With optB88-vdW//rev-vdW-DF2, we obtain for CCCC on CsCl-structured RuSi(110), mixed Ru/Si termination (remark: the same calculation in rev-vdW-DF2 missed its lab check; the surface itself rearranges) a formation energy relative to CH4(g) and H2(g) of 8.21 eV.

With HISS, we obtain for interstitial O near the interface of HfO2/SiO2 on Si(001) (6.5 Å into the Si from interface 1, the upper (001) face of Si against SiO2, bonded to 2 Si at charge 0, Fermi level at the VBM of Si, against O2 molecules) (remark: one site in one model; not converged with the cell's size; not checked against measurements) a defect formation energy E_f for q = 0 of -3.00 eV.

With optB88-vdW//rev-vdW-DF2, we obtain for atomic H on Si-precovered Ir(111) (7.8 Si/nm²) (1.03 nm² cell) (remark: the same calculation in rev-vdW-DF2 missed its lab check on clean surfaces) an E_f [reference species: H2(g)] of -0.44 eV and a change in E_ads with respect to the pristine surface (positive = less strongly bound) of 0.03 eV.

With RPBE//rev-vdW-DF2, we obtain for ring fragment cyclo[C(C(C)(CH2))CH(O)CC(C)CHCH] adsorbed on the Ru(0001) facet (remark: the same calculation in rev-vdW-DF2 missed its lab check) an E_form (ref. CH4(g), H2O(g), H2(g)) of 15.33 eV.